First-principles data

When Br$_{2}$K$_{3}$NaO (space group I4mm) is calculated with PBEsol, the crystallographic density D$_{x}$ is 2.559 g/cc, the mean nearest-neighbour distance is 2.603 angstrom, the lattice parameter a is 5.156 angstrom, the lattice parameter c is 15.43 angstrom, the average distance between each K atom and its closest neighbour is 2.565 angstrom and the average distance between each Na atom and its closest neighbour is 2.216 angstrom. When MoSe$_{8}$W$_{2}$Zr (space group Pmm2) is calculated with r2SCAN+D3(BJ), the crystallographic density D$_{x}$ is 7.628 g/cc, the mean nearest-neighbour distance is 2.553 angstrom, the lattice parameter a is 3.379 angstrom, the unit-cell edge length b is 12.95 angstrom, the lattice parameter c is 5.904 angstrom and the average distance from Se to its 3 nearest neighbors is 2.572 angstrom. We ran r2SCAN on As$_{7}$Ga$_{6}$NY$_{2}$ (space group Amm2) and found that its crystallographic density D$_{x}$ is 5.359 g/cc, its mean nearest-neighbour distance is 2.391 angstrom, its lattice parameter a is 9.873 angstrom, its unit-cell edge length b is 8.141 angstrom, its lattice parameter c is 8.748 angstrom and its average distance from N to its 3 nearest neighbors is 1.957 angstrom. When GePTe$_{3}$ (space group P2$_{1}$/m) is calculated with r2SCAN+rVV10, the crystallographic density D$_{x}$ is 6.021 g/cc, the mean nearest-neighbour distance is 2.723 angstrom, the lattice parameter a is 6.741 angstrom, the unit-cell edge length b is 3.974 angstrom, the lattice parameter c is 10.01 angstrom and the lattice angle β of the conventional cell is 90.16 degrees. We ran r2SCAN+D3(BJ) on HfTiZr2Se2O10 (space group Cm) and found that its crystallographic density D$_{x}$ is 5.850 g/cc, its mean nearest-neighbour distance is 1.893 angstrom, its lattice parameter a is 8.087 angstrom, its unit-cell edge length b is 6.446 angstrom, its lattice parameter c is 8.572 angstrom and its lattice angle β of the conventional cell is 112.6 degrees. We ran r2SCAN on Al$_{8}$As$_{3}$N$_{4}$P (space group Cm) and found that its crystallographic density D$_{x}$ is 3.595 g/cc, its mean nearest-neighbour distance is 2.032 angstrom, its lattice parameter a is 11.18 angstrom, its unit-cell edge length b is 6.936 angstrom, its lattice parameter c is 8.408 angstrom and its lattice angle β of the conventional cell is 131.6 degrees. We ran PBEsol on Ir$_{2}$NiPt$_{2}$ (space group C2/m) and found that its crystallographic density D$_{x}$ is 20.04 g/cc, its mean nearest-neighbour distance is 2.610 angstrom, its lattice parameter a is 21.75 angstrom, its unit-cell edge length b is 2.711 angstrom, its lattice parameter c is 4.698 angstrom and its lattice angle β of the conventional cell is 94.31 degrees. When As$_{4}$Ca$_{3}$In$_{2}$ (space group C2/m) is calculated with HSE06, the crystallographic density D$_{x}$ is 4.248 g/cc, the mean nearest-neighbour distance is 2.724 angstrom, the lattice parameter a is 14.23 angstrom, the unit-cell edge length b is 4.226 angstrom, the lattice parameter c is 10.83 angstrom and the lattice angle β of the conventional cell is 128.8 degrees. In the lab, As4Ca3In2 (orthorhombic) shows a density of 4.69 g/cm³ (calculated from X-ray cell). We ran r2SCAN on BrC$_{4}$IK$_{2}$N$_{4}$ (space group C2/m) and found that its crystallographic density D$_{x}$ is 2.216 g/cc, its mean nearest-neighbour distance is 1.613 angstrom, its lattice parameter a is 19.09 angstrom, its unit-cell edge length b is 4.480 angstrom, its lattice parameter c is 7.251 angstrom and its lattice angle β of the conventional cell is 109.9 degrees. We ran r2SCAN on ordered PdSe$_{0.25}$S$_{1.75}$ (space group R3) and found that its crystallographic density D$_{x}$ is 5.692 g/cc, its mean nearest-neighbour distance is 2.207 angstrom, its lattice parameter a is 8.428 angstrom, its lattice parameter c is 10.37 angstrom, its average distance from Se to its 4 nearest neighbors is 2.466 angstrom and its average distance from S to its 4 nearest neighbors is 2.410 angstrom. We ran HSE06 on La$_{6}$O$_{6}$SSe (space group R3) and found that its crystallographic density D$_{x}$ is 5.798 g/cc, its mean nearest-neighbour distance is 2.494 angstrom, its lattice parameter a is 7.009 angstrom, its lattice parameter c is 21.01 angstrom, its average distance from S to its 6 nearest neighbors is 3.056 angstrom and its average distance from Se to its 6 nearest neighbors is 3.084 angstrom. We ran PBEsol on CoFeMnPd$_{8}$ (space group Cm) and found that its crystallographic density D$_{x}$ is 11.07 g/cc, its mean nearest-neighbour distance is 2.621 angstrom, its lattice parameter a is 13.80 angstrom, its unit-cell edge length b is 3.819 angstrom, its lattice parameter c is 6.005 angstrom and its lattice angle β of the conventional cell is 104.6 degrees.